DFT results

## CoIr (space group P4/nmm), P4/nmm order with 50% unlike pairs
PW91 results
density of states within about 0.4 eV of the Fermi level: 1.379 states/eV per atom
spin polarisation near the Fermi level: -9.03 %
largest spin moment on one atom: 1.575 μB

## InGa2B3Sb6 (space group R3, no. 146), under 3 GPa
LDA results
density of states within about 0.4 eV of the Fermi level: 0.310 states/eV per atom

## YVAs2 (space group P4/mmm)
rSCAN results
density of states within about 0.4 eV of the Fermi level: 0.569 states/eV per atom
largest spin moment on one atom: 2.166 μB

## Nb2Hf4CN5 (space group P-3m1, no. 164)
MS2 results
density of states within about 0.4 eV of the Fermi level: 0.235 states/eV per atom

## Sr3TiRuO7 (space group I4mm), -4.5% biaxial strain in the (110) plane
r2SCAN+rVV10 results
density of states within about 0.4 eV of the Fermi level: 0.143 states/eV per atom
spin polarisation near the Fermi level: -66.18 %

## NiPtSi2 (space group Pmn2_1, no. 31), Pm-type order, 100% pairs of dissimilar atoms
GGA-PBEsol results
density of states within about 0.4 eV of the Fermi level: 0.301 states/eV per atom

## W3TaS4Se4 (space group P3m1, no. 156), uniaxially strained by -1.5% along [1-100]
LDA results
density of states within about 0.4 eV of the Fermi level: 0.199 states/eV per atom

## TaZr3S8 (space group P2/m, no. 10), keeping the Zr3TaSe8 lattice
GGA-PBE results
remark: doubtful: the average over energy may be far from the value at the Fermi level itself, and can even change the other way
density of states within about 0.4 eV of the Fermi level: 0.320 states/eV per atom

## Fe2SnSi (space group P-6m2), at 9 GPa
r²SCAN results
density of states within about 0.4 eV of the Fermi level: 0.601 states/eV per atom
spin polarisation near the Fermi level: -21.24 %
largest spin moment on one atom: 1.896 μB

## Al8CuAg3 (space group C222, no. 21)
r²SCAN results
remark: doubtful
density of states within about 0.4 eV of the Fermi level: 0.292 states/eV per atom

## Al2Sc5P7 (space group C2/m, no. 12)
r²SCAN results
density of states within about 0.4 eV of the Fermi level: 0.110 states/eV per atom

## Hf2TaC3 (space group C2/m)
r2SCAN+rVV10 results
density of states within about 0.4 eV of the Fermi level: 0.211 states/eV per atom

## Nb3AsP2 (space group Cm, no. 8), Cm-type order, 42% pairs of dissimilar atoms
LAK results
density of states within about 0.4 eV of the Fermi level: 0.215 states/eV per atom

## hexagonal CuS
r2SCAN+D3(BJ) results
density of states within about 0.4 eV of the Fermi level: 0.309 states/eV per atom

## tetragonal rutile VO2, ferromagnetically ordered
WC results
density of states within about 0.4 eV of the Fermi level: 0.554 states/eV per atom
spin polarisation near the Fermi level: 79.79 %
largest spin moment on one atom: 0.918 μB

## Ni3Co5SiGe3 (space group P3m1, no. 156), under 4 GPa
GGA-PBEsol results
density of states within about 0.4 eV of the Fermi level: 0.820 states/eV per atom
spin polarisation near the Fermi level: -8.68 %
largest spin moment on one atom: 0.374 μB

## PbSn3Ge4Si4 (space group Cm, no. 8), uniaxially strained by -1% along [010]
GGA-PBEsol results
density of states within about 0.4 eV of the Fermi level: 0.071 states/eV per atom
energy relative to the unstrained cell: 0.823 meV/atom
uniaxial stress, positive in tension: -0.970 GPa

## In8CuAg3 (space group C222, no. 21), -3% isotropic strain within the (001) plane
GGA-PBE results
remark: doubtful
density of states within about 0.4 eV of the Fermi level: 0.341 states/eV per atom
energy relative to the unstrained cell: 18.35 meV/atom

## MnNbC (space group Pnc2, no. 30), uniaxially strained by +3.6% along [001]
r²SCAN results
density of states within about 0.4 eV of the Fermi level: 0.451 states/eV per atom
spin polarisation near the Fermi level: 4.86 %
largest spin moment on one atom: 2.507 μB

## FeBrI (space group R3m, no. 160)
rev-vdW-DF2 results
density of states within about 0.4 eV of the Fermi level: 0.980 states/eV per atom
largest spin moment on one atom: 3.387 μB

## PbSi5C4Ge2 (space group P3m1)
r²SCAN results
density of states within about 0.4 eV of the Fermi level: 0.213 states/eV per atom

## NiAs (space group Cmc2_1, no. 36)
GGA-PBEsol results
density of states within about 0.4 eV of the Fermi level: 0.552 states/eV per atom

## Ta2Si2CGe3 (space group Cmm2, no. 35), under 4 GPa
GGA-PBE results
density of states within about 0.4 eV of the Fermi level: 0.407 states/eV per atom

## Pt5B4 (space group P6_3/mmc, no. 194)
RPBE results
density of states within about 0.4 eV of the Fermi level: 0.356 states/eV per atom